crystal & case & functional & result \\
\hline
third transition state in the aqueous cleavage of the Si-H bond of SiH(OH)2-H by F⁻ & 3 further explicit waters, etchant at 1 mol/L, associative path; at this point: H transfer & B3LYP-D4/C-PCM & Si(central)–H(leaving) bond length 3.463 Å; imaginary frequency magnitude 647 1/cm \\
gas-phase insertion TS for SiH$_2$I$_2$ + SiHCl → SiH$_2$ClSiHI$_2$ & on the singlet potential energy surface & ωB97X-D3(BJ) & r_Si–H (breaking bond) 1.62 Å; Mayer bond order of the breaking Si–H bond 0.53; forming Si–Si bond length 2.43 Å; Mayer bond index of the incipient Si–Si bond 0.66; incipient Si–H bond distance 1.79 Å; Mayer bond index for the forming Si-H bond 0.40 \\
intermediate in the aqueous cleavage of the Si-H bond of SiH(SiH3)(OH)-H (a cluster model of silicon) by water & 3 further explicit waters, in pure water, associative path; at this point: adduct & B3LYP-D4/C-PCM & Si(central)–H(leaving) bond length 1.566 Å \\
the transition state of the gas-phase reaction MoH2Cp2 + Si(OH)3(Si(OH)3) → MoH(Si(OH)3)Cp2 + SiH(OH)3 & singlet path; second reactant: a molecular model of an oxygen vacancy, which is an Si-Si bond; surface modeled: silica & ωB97X-D3(BJ) & incipient Si–H bond distance 1.74 Å; Mayer bond index for the forming Si-H bond 0.35 \\